First-principles data

Within PBE+D3(BJ), a neutral Si vacancy in 3C-SiC in F-43m (32-atom cell) is found to have a net spin magnetization integrated over the cell of 2 Bohr magnetons and a maximum atom-resolved spin moment of 0.216 Bohr magnetons. Within PET-OMat-S (machine-learned potential), Ag2CuAl2 in C2/m (remark: without LO-TO splitting) is found to have a top zone-centre optical mode of 269 cm-1.